First-principles data

Within PBEsol, AgCu<sub>8</sub> in I4/mmm, No. 139 is found to have a density of states within about 0.4 eV of the Fermi level of 0.290 states/eV per atom.

Within PET-OMAD-S (machine-learned potential), RhIn2 in P-62m (remark: without LO-TO splitting) is found to have a highest zone-center phonon of 197 cm-1.

Within rMS-RPBEl, a neutral vacancy on the Mo sublattice (V<sub>Mo</sub>) in a sheet of NbMoSe<sub>4</sub> (36-atom supercell, referenced to the pure elements) (remark: doubtful: it includes the strain energy of another functional's geometry) is found to have a formation energy of 4.5 eV.

Within HISS, HfCo<sub>6</sub>Ga<sub>5</sub> (010) in Cmmm, No. 65 (6.1 Å thick) (remark: doubtful: it includes the strain energy of another functional's geometry) is found to have a surface energy of 0.6 J/m2.

Within r2SCAN, Cu at the Ti position (Cu<sub>Ti</sub>) (site 1 of 2) in 6H-barium titanate (site fraction 1/6) is found to have a net spin moment of the cell of 1.029 μB and a largest spin moment on one atom of 0.900 μB.

Hf2BC3 in Imm2 was studied in MACE-MPA-0 (machine-learned potential) (remark: doubtful: the cell and its end members may not have kept one structure), where its energy of mixing from HfB2 and HfC2 in the P6/mmm structure equals -135.1 meV/atom.

Within BEEF-vdW, the (100) surface of Fe2PtNi in I4/mmm (7.3 Å film) is found to have a density of states within about 0.2 eV of the Fermi level of 1.065 states/eV per atom, a spin polarisation near the Fermi level of -66.02 % and a largest spin moment on one atom of 3.044 μB.

Sb at the Se position (Sb<sub>Se</sub>) (next to 2 Cu and 3 Sc) in ScCuSe<sub>2</sub> in P2/m, No. 10 (site fraction 1/16) was studied in PBEsol, where its lattice constant a equals 6.290 Å, its lattice constant b equals 3.854 Å, its lattice constant c equals 6.686 Å, its mean distance from the doped site to its 5 nearest neighbours equals 2.707 Å and its change in volume per atom equals 1.220 %.

Within HISS, a neutral vacancy on the Pd sublattice (V<sub>Pd</sub>) (site 1 of 3) in Pd<sub>5</sub>Au<sub>2</sub>Cu in Pbam, No. 55 (32-atom supercell) is found to have a density of states within about 0.4 eV of the Fermi level of 0.513 states/eV per atom.

Hf<sub>4</sub>FeGa in P4/mcc, No. 124 was studied in HSE06, where its calculated band gap equals 0.0 eV.

LaNiGe<sub>2</sub> (010) in Pnma, No. 62 (10.5 Å thick) was studied in PBEsol, where its surface energy equals 1.2 J/m2.

Within PET-OMAD-S (machine-learned potential), SrO<sub>3</sub> (010) in Aea2, No. 41 (12.9 Å thick) is found to have a surface energy of 0.5 J/m2.

Within r2SCAN+D4, Sb at the S position (Sb<sub>S</sub>) (site 3 of 7) in P<sub>2</sub>S<sub>7</sub> in P-1, No. 2 (site fraction 1/28) is found to have a net spin moment of the cell of 1 μB and a largest spin moment on one atom of 0.305 μB.

Within PBEsol, a (0001) film of La2Pd6P (about 11 Å thick (on the ordered crystal's own axes), with Pt for the outermost Pd) is found to have a work function of 4.5 eV.

Within vdW-DF2, Li substituting for Sb (site 2 of 3) in SbTe in P-3m1 (16.7% Li) is found to have a calculated gap between filled and empty levels of 0.000 eV.

K<sub>2</sub>AuCoO<sub>4</sub> (010) in Amm2, No. 38 (11.1 Å thick) was studied in HISS, where its electron affinity equals 1.7 eV.